DFT results

* Zr [P63/mmc], H_i, another low site, H next to 6 Zr, 2.27 Å from the nearest ideal Zr site: r2SCAN (remark: not checked against measurements) ZPE-uncorrected site energy measured from the r2SCAN-preferred hydrogen site (4-fold coordinated by zirconium) 0.07 eV
* pristine anatase TiO2(101), ordered monolayer of the phosphonic acid C12H11O3P (R-PO(OH)2 → RPO3H* + H*, R = biphenyl-4-yl, H* on a surface anion): r2SCAN+rVV10 on rev-vdW-DF2 geometries (remark: not checked against measurements; a small difference, which magnifies errors; at one density or more, not every molecule is bonded to the surface; at one density or more, protons moved, so the layer isn't quite the equation's product) differential reaction energy per molecule from 3.45 to 5.17 molecules/nm² (negative = favorable) -0.4 eV
* clean Si(001)-(2×1) capped with a single atomic layer of Ge, neutral Sb atom on Si's site, 2.36 nm² cell: RPBE//r2SCAN+rVV10 (remark: r2SCAN+rVV10 missed its lab check; may include the trapping of the dopant's carrier) second-layer (first subsurface layer) segregation energy, referenced to the ninth layer, negative if favourable -0.64 eV, E(layer 3, between dimer rows) − E(layer 9) -0.35 eV, ΔE_seg (L9 → L3, sub-dimer-row site), <0 favourable -0.17 eV, fourth-layer segregation energy between the dimer rows, referenced to the ninth layer, negative if favourable -0.31 eV, ΔE(9→4) under a dimer row, negative when favorable -0.18 eV, ΔE_seg (L9 → L6), <0 favourable -0.12 eV
* aqueous conversion of [CdF(H2O)5]⁺ (octahedral, singlet) to [CdF(H2O)6]⁺ (pentagonal bipyramidal, singlet), balanced by liquid water: LC-ωPBE-D3(BJ)/SMD//B3LYP-D4 with no outer waters (remark: not checked against measurements) standard free energy change ΔG° at 25 °C 25.7 kJ mol⁻¹